N$_2$H$_8$AtCl (space group F$\bar{4}$3m), at p = 1.5 GPa by DFT-PBEsol => computed band gap 3.7 eV
stannite-type CZGS, -1.5% biaxial (001) strain at constant perpendicular cell length by DFT (LDA) => computed band gap 0.5 eV [measured: unstrained Cu2ZnGeS4 (stannite, I-42m): band gap 2.25 eV (300 K, direct)]